melt-quenched amorphous InGaZnO4 (quench rate 270 K/ps), O atom (bonded to 2 In, 1 Ga and 1 Zn at 1.94 to 2.36 Å), no defects, quench #5 / HSE06 on r²SCAN geometries (remark: such values missed their lab check; a learned potential made the glass) / quadrupole coupling C_Q of ¹⁷O 1.59 MHz